Te on Se's site in free-standing monolayer 1T-HfSe2 by r²SCAN+rVV10 (remark: a lower bound, as the guest's own compounds aren't counted; not checked against measurements) => formation energy when neutral (Hf-rich, with Te from solid Te) -1.29 eV, formation energy when neutral (Se-rich, with Te from solid Te) 0.91 eV
gas-phase reaction [LaCl3]2 → 2 LaCl3 by ωB97M(2)//PBE0-D3(BJ) (remark: not checked against measurements) => dissociation enthalpy at 298 K 202.9 kJ/mol
gaseous AlCl2(NHtBu) by PBE0-D3(BJ) => Al-Cl distance (centre to ligand) 2.088 Å, Al-N distance (centre to ligand) 1.749 Å, intrinsic atomic orbital charge on the central Al 1.08 e, Bader charge on the central Al 2.41 e
diamond (C), N diffusing interstitially, path: the lowest for long-range travel, charge 0 by r2SCAN => migration barrier 1.92 eV
the aqueous cleavage of the Si-O bond of Si(OSi(OH)3)(OH)2-OSi(OH)3 (a cluster model of SiO2) by HF, 3 further explicit waters, etchant at 1 mol/L, associative path by ωB97M-V/SMD//B3LYP-D4 (remark: this method missed its lab check) => electronic energy of the reactant complex relative to the separated reactants -56.8 kJ/mol, electronic energy of the first transition state relative to the separated reactants (Si-F forms) -27.9 kJ/mol, electronic energy of the first intermediate relative to the separated reactants (adduct) -45.4 kJ/mol, electronic energy of the second transition state relative to the separated reactants (H transfer) -34.9 kJ/mol, electronic energy of the second intermediate relative to the separated reactants (adduct) -40.7 kJ/mol, electronic energy of the third transition state relative to the separated reactants (Si-O breaks) -39.1 kJ/mol
Si-I, Ru at an interstitial site (Ruᵢ), charge -1, spin 1/2, about D2d symmetry, nucleus: Si with 4 Si at 2.35 to 2.36 Å, 5.94 Å from the atom with the most spin, mean of 4 alike by DD-PBE0 on HSE06 geometries (remark: the isotropic part lacks core polarization) => isotropic ²⁹Si hyperfine coupling a 3.59 MHz, axial ²⁹Si hyperfine coupling b (A∥ = a + 2b) -0.20 MHz
alpha-quartz SiO₂, Fe substitutional on Si (FeSi), in its lowest form at each charge by r2SCAN (remark: the supercell may bias an open shell's anisotropy; not checked against measurements) => slope of the formation energy with tensile biaxial strain in the (001) plane (charge 0) -20 meV/%, slope of the formation energy with tensile strain under uniaxial stress along [100] (charge 0, minimum over orientations) -14 meV/%, slope of the formation energy with tensile strain under uniaxial stress along [100] (charge 0, maximum over orientations) 4 meV/%
wurtzite-type ZnO(101̄0), clean surface, ligand transfer O* + MoF6 → O-MoF5* + F*, which hands F to a top Zn atom (originally bonded to 3 O), 1.34 nm² cell by r²SCAN+rVV10 => zero-point correction to the adsorption energy before reaction 0.03 eV, zero-point correction to the reaction energy (from the separated reactants to the product) 0.00 eV
the reaction OH* → H* + O* on Si-terminated CoSi2(111) by harmonic transition-state theory on rev-vdW-DF2 (remark: this method missed its lab check on barriers) => log10 of the forward rate constant in s⁻¹ (200 °C) 3.2, log10 of the forward rate constant in s⁻¹ (300 °C) 4.7, log10 of the forward rate constant in s⁻¹ (400 °C) 5.8, log10 of the backward rate constant in s⁻¹ (300 °C, per site at unit coverages) 6.9
paired Sc_Al substituents at the 180° DW on (112̄0) in wz-AlN, the armchair inversion boundary, charge 0, defect at (0.333, 0.667, 0) and (-0.667, -0.333, 0) of the non-polar parent's cell, one defect per 107 Å² of wall, wall moving held flat by HSE06 on r²SCAN+rVV10 geometries (remark: not checked against measurements) => highest overall climb for the wall to pass the defect (easier direction) 2.137 eV, highest overall climb for the wall to pass the defect (harder direction) 2.138 eV, barrier for the same area of wall without the defect 2.017 eV
ligand-exchange equilibrium [Cu(C₂H₇NO)(H₂O)₄]²⁺ + C₂H₇NO ⇌ [Cu(C₂H₇NO)₂(H₂O)₂]²⁺ + 2 H₂O in water, ligand, in any protonation state: ethanolamine by r²SCAN-D4/SMD//B3LYP-D4 with no outer waters (remark: the same calculation in ωB97M-V/SMD missed its lab check; the method's mean absolute error on like measurements is 8.8 log units) => log10 of the binding constant at 25 °C 8.6
Si-terminated Mo₅Si₃(110) with an adlayer of F atoms, 1.01 nm² cell by r²SCAN+rVV10//rev-vdW-DF2 (remark: not checked against measurements; the surface itself rearranges; at best metastable in rev-vdW-DF2; may be far too high, as forms that rebuild the surface were set aside) => mean formation energy per adsorbate (17.9 per nm², against F2(g)) -3.66 eV
model native oxide of Cu: Cu₂O(100), bridging OH coverage 5.6 per nm², reaction [C5H7O2]* + MoCl5 → Cl* + [C5H7O2]MoCl4* at a full inhibitor layer of acetylacetone (enol) (bound by Hacac + OH* → C5H7O2* + H2O; 2.8 per nm²), less one molecule per cell,, 1.43 nm² cell, gas at 10 Pa by transition-state theory on r²SCAN+rVV10 (remark: not checked against measurements; its electronic state is in doubt; other bonds change too; the product can fall back, so it assumes a further step that takes 1 s; with estimated vibrations) => log10 of the net rate per site in s⁻¹, ignoring competing reactions (250 °C) -13.2, log10 of the net rate per site in s⁻¹, ignoring competing reactions (400 °C) -10.3, log10 of the net rate per site in s⁻¹, ignoring competing reactions (550 °C) -8.4
5-layer WSe₂ slab with the stacking sequence AbA-BcB-AbA-BaB-AbA, sites lettered from the bottom, anions in capitals by LDA (remark: not checked against measurements) => mean electrostatic potential at layer 2's atoms minus layer 1's (from the bottom) -49.4 mV, mean electrostatic potential at layer 3's atoms minus layer 2's (from the bottom) 61.3 mV, mean electrostatic potential at layer 4's atoms minus layer 3's (from the bottom) 1.1 mV, mean electrostatic potential at layer 5's atoms minus layer 4's (from the bottom) -13.1 mV
sinoite (Si₂ON₂), Pd at an interstitial site (Pdᵢ) by r2SCAN => distance from the Pd atom to its nearest neighbour, O (charge +1) 2.28 Å, distance from the Pd atom to its nearest neighbour, O (charge 0) 2.46 Å, distance from the Pd atom to its nearest neighbour, Si (charge -2) 2.27 Å
wurtzite AlN (space group P63mc), Li on Al's site next to interstitial H, in its lowest form at each charge by DD-r²SCAN (remark: not checked against measurements) => transition level above valence band (0/-1) 1.61 eV, pressure coefficient of the transition level's height above the valence band (0/-1) -4 meV/GPa, pressure coefficient of the transition level's depth below the conduction band (0/-1) 47 meV/GPa
oxygen interstitial defect in a-In-Zn-O, In/Zn = 1/2, at a site where it rests at charge 0 as a peroxide ion, with O bonded to Zn at 1.97 Å, Zn at 2.08 Å, and O bonded to In at 2.13 Å, In at 2.23 Å, Zn at 2.42 Å, Fermi level at the conduction band minimum, against ½O2 by HSE06 (remark: a learned potential made the glass; not checked against measurements, and a related check on crystals missed; a single hole may be bound too weakly; one site in one model) => formation energy (charge -1) 0.95 eV
monoclinic HfO₂, La substitutional on Hf (LaHf), charge -1 by r2SCAN (remark: such values missed their lab check) => initial-state O 1s binding-energy shift from the perfect crystal (one atom 2.2 Å from the defect's centre) -0.46 eV, initial-state O 1s binding-energy shift from the perfect crystal (one atom 2.3 Å from the defect's centre, the lower in value of 2 sorts there) -0.60 eV, initial-state O 1s binding-energy shift from the perfect crystal (one atom 2.3 Å from the defect's centre, the higher in value of 2 sorts there) -0.38 eV, initial-state O 1s binding-energy shift from the perfect crystal (mean over 3 atoms 2.4 Å from the defect's centre, the lower in value of 2 sorts there) -0.45 eV, initial-state O 1s binding-energy shift from the perfect crystal (one atom 2.4 Å from the defect's centre, the higher in value of 2 sorts there) -0.32 eV, initial-state O 1s binding-energy shift from the perfect crystal (one atom 3.6 Å from the defect's centre) -0.10 eV
the gas-phase dissociative ionization e⁻ + TaCl5(NHMe2) → TaCl4(NHMe2)⁺ + Cl + 2 e⁻ by PBE0-D3(BJ)//ωB97X-D3(BJ) (remark: not checked against measurements) => thermochemical threshold energy at 0 K 10.21 eV
acid dissociation equilibrium [Fe(H₂O)₆]³⁺ ⇌ [Fe(OH)(H₂O)₅]²⁺ + H⁺ in water by r²SCAN-D4/SMD//B3LYP-D4 with 12 explicit outer waters (remark: the same calculation in ωB97M-V/SMD missed its lab check; the method's mean absolute error on like measurements is 2.6 log units) => pKa at 25 °C -0.2
H loss from adsorbed CH₃C(CH₂)NH₂ to give CH₂C(CH₂)NH₂* and H* on β-Mo₂N(001) with Mo/N termination by rev-vdW-DF2 => C-H distance in the transition state (breaking bond) 1.52 Å, magnitude of the transition state's imaginary frequency (rigid slab) 898 cm-1, net Bader charge on the adsorbate in the transition state -0.72 e, zero-point correction to the forward barrier -0.12 eV
gaseous TaCl3Br, name: bromotrichlorotantalum by ωB97M-V//ωB97X-D3(BJ) (remark: not checked against measurements) => vertical ionization energy 7.65 eV, adiabatic ionization energy 7.20 eV, vertical electron affinity 1.70 eV
amorphous In-Ga-Zn oxide (In:Ga:Zn = 3:1:1), In atom (bonded to 5 O at 2.10 to 2.20 Å), defect-free, quenched sample 2 by r²SCAN with semicore states (remark: such values missed their lab check, which had only other elements; a learned potential made the glass) => quadrupole coupling C_Q of ¹¹⁵In -232 MHz
H interstitial near the amorphous SiO₂/amorphous InGaZnO₄ interface, 4.1 Å into the amorphous SiO2 from interface 2, bonded to 1 O at charge +1, bonded to 1 Si at charge -1, Fermi level at the VBM of amorphous InGaZnO4, against H2 molecules by r2SCAN (remark: one site in one model; not converged with the cell's size; not checked against measurements) => formation energy (charge -1) 3.76 eV
α-GaN, In substitutional on Ga (InGa), neutral, 1e20 defects/cm³, 300 K, relaxation-time approximation by r²SCAN + T-matrix and Boltzmann transport (remark: this method missed its lab check) => phonon frequency (below which 50% of the heat is carried) 2.4 THz, phonon mean free path (below which 50% of the heat is carried) 580 nm
surface reaction SiHI₂(a) → SiI₂(a) + H(a) on the Si termination of hexagonal MoSi₂(101̄1) by rev-vdW-DF2 (remark: the saddle has no imaginary mode on a rigid slab; the barrier may be too low, as DFT didn't follow the whole path) => Si-H distance in the transition state (breaking bond) 1.77 Å, net Bader charge on the adsorbate in the transition state -0.42 e, zero-point correction to the forward barrier -0.07 eV
dissociative (e,2e) reaction of gas-phase AlH yielding Al⁺ and atomic H by r²SCAN-D4//ωB97X-D3(BJ) (remark: not checked against measurements) => thermochemical threshold energy at 0 K 9.06 eV
amorphous SiBCN containing 8 atomic percent hydrogen (modeled as Si₂₈B₂₄N₅₄C₈H₁₀), reaction B-N + H2 → B-H + H-N of one molecule with one B-N bond, at one 1.4 Å bond picked as typical, with the attacked B bonded to 2 N and 1 C, and the leaving N to 1 H, 1 B and 1 Si at angles of 120° and 123° to the bond by r²SCAN+rVV10 (remark: this method missed its lab check on reaction energies; the glass is a bond-switching model; this glass's gap and easiest reactions may be those of defects; the attacked bond doesn't fully break) => reaction energy (from the free gas and the empty glass, negative if favourable) 0.63 eV
AlO* on W(110) by rev-vdW-DF2 => net Bader charge on the adsorbate -0.44 e, work function change on adsorption (one adsorbate per 1.14 nm²) -0.25 eV, highest harmonic wavenumber of the adsorbate 455 cm-1
amorphous In-Zn-O with In:Zn = 1:3, O atom (bonded to 1 In and 3 Zn at 1.92 to 2.33 Å), defect-free, quenched sample 3 by r²SCAN with semicore states (remark: such values missed their lab check; a learned potential made the glass) => quadrupole coupling C_Q of ¹⁷O 1.90 MHz
atomic Cl(ads) layer on ZrSi₂(021) (Si-term., c < a < b), 0.92 nm² cell by rev-vdW-DF2 (remark: not checked against measurements) => mean formation energy per adsorbate (1.1 per nm², against Cl2(g)) -2.53 eV, mean formation energy per adsorbate (3.3 per nm², against Cl2(g)) -2.50 eV, mean formation energy per adsorbate (4.4 per nm², against Cl2(g)) -2.35 eV, mean formation energy per adsorbate (5.5 per nm², against Cl2(g)) -2.24 eV, mean formation energy per adsorbate (6.6 per nm², against Cl2(g)) -2.18 eV
HfN (space group Fm3̄m), cleavage on the (100) plane, cut between atomic planes 2.26 Å apart, with Hf and N outermost on both sides by r2SCAN => rigid separation energy (at a rigid opening of 1.4 Å) 2.988 J/m², rigid separation energy (at a rigid opening of 1.9 Å) 3.201 J/m², rigid separation energy (at a rigid opening of 2.6 Å) 3.390 J/m², rigid separation energy (at a rigid opening of 3.6 Å) 3.596 J/m², rigid separation energy (rigidly separated, far apart) 3.855 J/m²